Simulation summary

compound & case & functional & remark & smallest bonded P–F distance [Å] & distance from P to its farthest bonded F neighbor [Å] & P–O bond length to the surface [Å] & vertical offset Δz from the highest non-H atom of the pre-adsorption surface [Å] \\
\hline
low-cristobalite SiO2 (101) facet terminated by single silanols at 4.9/nm² & P atom (bonded to 5 F, and to O of the surface) of intact adsorbed PF5, coverage = 0.61/nm2 & r2SCAN+rVV10 & at best metastable, as a reacted form is lower & 1.55 & 1.62 & 1.97 & 1.8 \\